Simulation summary

At the r²SCAN level, strontium silver ruthenium oxide (Sr2AgRuO6) (R3) shows an Ag 4d electron count per atom (filled states) of 9.3, a centroid of the occupied Ag 4d PDOS (E_VBM = 0) of -3.57 eV, a Ru 4d electron count per atom (filled states) of 5.5, a centroid of the occupied Ru 4d PDOS (E_VBM = 0) of -4.74 eV, an O 2p electron count per atom (filled states) of 5.0 and a centroid of the occupied O 2p PDOS (E_VBM = 0) of -2.85 eV.
According to r²SCAN+rVV10 shifted to the HSE06 gap, rubidium lithium tin oxide (RbLiSnO2) (C2/m) has a static refractive index n(0) of 1.96, a high-frequency dielectric constant of 3.84, a refractive index n (λ = 589 nm) of 2.06, a birefringence in the long-wavelength limit of 0.193, a birefringence at a wavelength of 589 nm of 0.271 and a νd of 11.
According to r²SCAN, intermetallic ZrPd4Zn2In (P4/mmm) has an unscreened free-carrier plasma energy ħω_p of 5.28 eV, a minimum Drude plasma frequency over polarization directions of 4.02 eV, a first (lowest) plasmon energy of 12.54 eV, a total solar absorptance of an opaque surface of 43 %, a VLT (10 nm film) of 32 % and a hyperbolic window width of 0.00 eV.
According to r²SCAN+rVV10 shifted to the HSE06 gap, cesium sodium cadmium chloride (Cs3Na3CdCl8) (R-3m) has a direct optical absorption onset E_onset at 1 μm⁻¹ of 5.51 eV, a theoretical absorption edge offset above Eg of 0.15 eV, a direct optical absorption onset E_onset at 10 μm⁻¹ of 6.37 eV, a direct absorption coefficient at 589 nm of 0.00 per μm and a maximum theoretical PV efficiency for a 0.5-micrometer-thick absorber (direct absorption only) of 0.0 %.
At the HSE level, (C2H6OS)(CHBr3) (Cc) shows a theoretical minimum direct band gap of 4.57 eV and a theoretical energy gap including spin-orbit interaction of 4.47 eV.
According to r²SCAN+U, ErNiO3 (P21/c) has an electron effective mass m* of 1.40 m_0.
At the r²SCAN level, intermetallic Ca2Pd3Al (R-3m) shows an unscreened free-carrier plasma energy ħω_p of 4.45 eV, a minimum Drude plasma frequency over polarization directions of 3.83 eV, a first (lowest) plasmon energy of 9.07 eV, a plasmonic quality factor −ε1/ε2 at 633 nm of 0.85, a total solar absorptance of an opaque surface of 35 % and a VLT (10 nm film) of 38 %.
According to r²SCAN, YSeF (Cmcm) has a linear pressure coefficient of Eg of -51.7 meV/GPa, a theoretical band-gap deformation potential dE_g/d ln V of 2.84 eV, a theoretical volume deformation potential of the minimum direct band gap of -0.89 eV and an incompressibility K of 55.0 GPa.